| crystal | symmetry | system | measured | theory | remark | result |
|---|---|---|---|---|---|---|
| triclinic SrCaCoP2O8 | P-1, No. 2 | T/K = 600 | - | r²SCAN+U | - | frequency at 50% cumulative lattice thermal conductivity for 100 nm grains 54 cm-1; frequency at 90% cumulative lattice thermal conductivity for 100 nm grains 243 cm-1 |
| rhombohedral Al4Zr2C5 | R-3m, No. 166 | - | - | r²SCAN with spin–orbit coupling | The undoped crystal's own electrons and holes change the coefficient by 10 μV/K or more up to 10²¹ per cm³ at 300 K, up to 10²¹ at 600 K and up to 10²¹ at 900 K, and the second set's often at heavier doping and lower temperature too. Those values, of which some even have their sign reversed, hang on the overlap, and on giving electrons and holes the same relaxation time. r2SCAN can close a real gap. HSE06 gives these bands no gap | intrinsic conductivity per unit relaxation time (σ/τ) at T = 300 K 110 ×10¹⁸ per Ω m s; intrinsic conductivity per unit relaxation time (σ/τ) at T = 600 K 110 ×10¹⁸ per Ω m s; intrinsic conductivity per unit relaxation time (σ/τ) at T = 900 K 110 ×10¹⁸ per Ω m s |
| CuMn3Sn2S8 | R3m | at 300 K | - | r²SCAN | - | median heat-carrier MFP 54 nm; median heat-carrier speed 2.6 km/s; median lifetime of heat-carrying phonons 18 ps |
| SrF2 | P-62m | - | - | r²SCAN | - | one-dimensional rms displacement of Sr atoms at 0 K 0.040 Å; one-dimensional rms displacement of F atoms at 0 K 0.065 Å |
| hexagonal ZnO | P63mc, No. 186 | - | - | r²SCAN | - | largest linear electro-optic coefficient 4.28 pm/V; max. electro-optic FOM (n³r) 40.5 pm/V; max. EO figure of merit n³r/εr (εr parallel to the field) 4.33 pm/V |
| Fe6Si | R-3m | - | - | GGA-PBEsol | - | intrinsic resistivity at 300 K 26.0 μΩ-cm |
| hydrophilite (CaCl2) | - | - | refractive index = 1.52 (at 589 nm, 298 K) | r²SCAN and r²SCAN+rVV10 | - | clamped-ion dielectric permittivity ε(∞) 2.71; lattice contribution to the permittivity ε_latt 3.76; optical refractive index 1.65; n_max − n_min 0.025; sub-bandgap reflectance 0.060; electronic polarisability 7.11 Å³ per formula unit |
| RbLiZn2O3 | P42/mnm | electrons | - | r²SCAN with spin–orbit coupling | - | 300 K Seebeck coefficient when doped to 1e+18 carriers per cubic centimeter -355 uV/K; 300 K Seebeck coefficient when doped to 1e+19 carriers per cubic centimeter -170 uV/K; 300 K Seebeck coefficient when doped to 1e+20 carriers per cubic centimeter -48 uV/K |